DFT results

- rhombohedral KLi3B4O8 in #148: r²SCAN average QTAIM charge of K 0.85 e, average QTAIM charge of Li 0.90 e, average QTAIM charge of B 2.42 e, average QTAIM charge of O -1.66 e
- cubic NiGe2 in #225: r²SCAN average QTAIM charge of Ni -0.33 e, average QTAIM charge of Ge 0.16 e